DFT results

La4BiO4Br in Imma by DFT (r2SCAN) -> density 6.65 g/cm³, energy above competing phases -52 meV/atom, cohesive energy 6.23 eV/atom